DFT results

r²SCAN gives TiCo (space group P4/mmm) (remark: doubtful: it includes the strain energy of another functional's geometry) a mixing energy relative to Ti and Co in the Fm$\bar{3}$m structure of -452.5 meV/atom.